DFT results

Crystal	Symmetry	Case	Theory	Remark	Result
Au1 Cu6 Mn1	P-6m2	-	r²SCAN	not the ground state	electronic density of states near the Fermi level (within about 0.4 eV) 0.353 states/eV per atom; spin polarisation in the vicinity of the Fermi level -9.97 %; largest single-site spin moment (m_max) 4.154 μB
Sc3RhAu2	P4/mmm	neutral Rh vacancy, 24-atom cell	SCAN+rVV10	-	electronic density of states near the Fermi level (within about 0.4 eV) 0.643 states/eV per atom
Zr4Ta2NiGe2	Amm2	-	r²SCAN	-	electronic density of states near the Fermi level (within about 0.4 eV) 0.670 states/eV per atom; energy relative to the composition-weighted average of Zr6NiGe2 and Ta6NiGe2 in their P-62m forms 78.61 meV atom⁻¹
Co1 O2 Pt1	R-3m	-	r2SCAN+SOC	-	electronic density of states near the Fermi level (within about 0.4 eV) 0.162 states/eV per atom
ZrSi	C2/c	-	mBEEF	-	electronic density of states near the Fermi level (within about 0.4 eV) 0.334 states/eV per atom
Ag1 Au3 La4	Pm	Hf substituting for La (site 4 of 4), 1/16 substitution	r²SCAN	-	electronic density of states near the Fermi level (within about 0.4 eV) 0.839 states/eV per atom
Ir1 Nb1 Sr1	P4/nmm	Hf substituting for Nb, 1/8 substitution	rev-vdW-DF2	-	electronic density of states near the Fermi level (within about 0.4 eV) 0.811 states/eV per atom
Mg1 Rh4 Ti1 Zn2	P4/mmm	neutral vacant Zn site (site 2 of 2), calculated in a cell of 32 atoms	r²SCAN	-	electronic density of states near the Fermi level (within about 0.4 eV) 0.459 states/eV per atom
S4 Ta1 Zr1	P2/m	P substituting for S (next to 2 Ta and 1 Zr), 1/16 substitution	r²SCAN	doubtful: the average over energy may be far from the value at the Fermi level itself, and can even change the other way	electronic density of states near the Fermi level (within about 0.4 eV) 0.343 states/eV per atom
Ge1 Si9 W5	I4mm	Nb substituting for W (site 1 of 5), 10% Nb-doped	r²SCAN	-	electronic density of states near the Fermi level (within about 0.4 eV) 0.163 states/eV per atom
L12 PtNi3	Pm-3m	-	r²SCAN	-	electronic density of states near the Fermi level (within about 0.4 eV) 1.159 states/eV per atom; spin polarisation in the vicinity of the Fermi level -71.59 %; largest single-site spin moment (m_max) 0.852 μB
Al1 C2 Nb4 P1	P-6m2	neutral C-on-P antisite, calculated in a cell of 32 atoms	r2SCAN+SOC	-	electronic density of states near the Fermi level (within about 0.4 eV) 0.372 states/eV per atom
Co1 Ir2 Pt1	R3m	neutral vacant Co site, calculated in a cell of 36 atoms	GGA-PBEsol	-	electronic density of states near the Fermi level (within about 0.4 eV) 1.181 states/eV per atom; spin polarisation in the vicinity of the Fermi level -14.79 %; largest single-site spin moment (m_max) 1.633 μB
Co1 Ga8 Tb2	P4/mmm	Ge substituting for Ga (site 2 of 3), 6.25% Ge-doped	GGA-PBEsol	not the ground state	electronic density of states near the Fermi level (within about 0.4 eV) 1.226 states/eV per atom; spin polarisation in the vicinity of the Fermi level -72.83 %; total spin magnetic moment of the cell 22.78 μB; largest single-site spin moment (m_max) 5.888 μB
U2Ir2In	P4/mbm	-	GGA-PBEsol	-	electronic density of states near the Fermi level (within about 0.4 eV) 2.260 states/eV per atom; spin polarisation in the vicinity of the Fermi level 22.28 %; largest single-site spin moment (m_max) 0.420 μB
Ga1 Ir2 Ni4 Si1	P-4m2	Sn substituting for Si, 1/4 substitution	v2-sregTM	-	electronic density of states near the Fermi level (within about 0.4 eV) 0.852 states/eV per atom; spin polarisation in the vicinity of the Fermi level -37.38 %; total spin magnetic moment of the cell 8.774 μB; largest single-site spin moment (m_max) 0.661 μB
Al1 Cu4 Hf1	F-43m	-	r²SCAN	-	electronic density of states near the Fermi level (within about 0.4 eV) 0.414 states/eV per atom
Bi1 Mg5 Rh6	C2/m	-	vdW-DF-C09	-	electronic density of states near the Fermi level (within about 0.4 eV) 0.392 states/eV per atom
As1 Ba2 Pd6 Si1	R-3m	neutral vacant Ba site, calculated in a cell of 30 atoms	SCAN+rVV10	-	electronic density of states near the Fermi level (within about 0.4 eV) 0.329 states/eV per atom
Ag3 Al5	P4mm	neutral vacant Al site (site 1 of 5), calculated in a cell of 32 atoms	GGA-PBEsol	-	electronic density of states near the Fermi level (within about 0.4 eV) 0.304 states/eV per atom
Al1 Ba1 Mg1 Pt2	I-4m2	-	HSE	-	electronic density of states near the Fermi level (within about 0.4 eV) 0.388 states/eV per atom
S3 Se1 Sn1 Ta1	P3m1	N substituting for S (site 2 of 3), 1/12 substitution	r2SCAN+D3(BJ)-ATM	-	electronic density of states near the Fermi level (within about 0.4 eV) 0.403 states/eV per atom
Hf1 S6 Sn1 Ta1	P3m1	-	r²SCAN	-	electronic density of states near the Fermi level (within about 0.4 eV) 0.230 states/eV per atom
Nb1 S4 W1	R3m	neutral Nb-on-W antisite (site 1 of 2), calculated in a cell of 36 atoms	rVV10	-	electronic density of states near the Fermi level (within about 0.4 eV) 0.482 states/eV per atom
Cu1 Li2 O4 Rh1	P2/m	neutral vacant Rh site, calculated in a cell of 32 atoms	r2SCAN+D3(BJ)	doubtful: the cells may be in different spin or electronic states, so their differences needn't come from the stated change	electronic density of states near the Fermi level (within about 0.4 eV) 0.255 states/eV per atom; spin polarisation in the vicinity of the Fermi level -64.29 %
N18 Ta17 V1	R3m	-	HSEsol	-	electronic density of states near the Fermi level (within about 0.4 eV) 0.029 states/eV per atom
P1 Ru2 Si1 Sr1	I4mm	Co substituting for Ru, 1/10 substitution	r²SCAN	-	electronic density of states near the Fermi level (within about 0.4 eV) 0.393 states/eV per atom
Cu3 Ga4 Pd1 Y2	P-4m2	-	r2SCAN-L	-	electronic density of states near the Fermi level (within about 0.4 eV) 0.486 states/eV per atom
La1 P2 Rh2	P4/nmm	neutral vacant La site, calculated in a cell of 40 atoms	rev-vdW-DF2	-	electronic density of states near the Fermi level (within about 0.4 eV) 0.568 states/eV per atom
Nb1 S5 V1	P21/m	W substituting for vanadium, 1/4 substitution	HSE06+D3(BJ)	-	electronic density of states near the Fermi level (within about 0.4 eV) 0.127 states/eV per atom; spin polarisation in the vicinity of the Fermi level 3.64 %; total spin magnetic moment of the cell 2.208 μB; largest single-site spin moment (m_max) 1.618 μB
fcc Ir	-	substitutional Re impurity, 1.85% Re-doped	HSE	-	electronic density of states near the Fermi level (within about 0.4 eV) 0.648 states/eV per atom
LaYGa2Al2	P-3m1	neutral La interstitial, 24-atom cell	OFR2	-	electronic density of states near the Fermi level (within about 0.4 eV) 0.416 states/eV per atom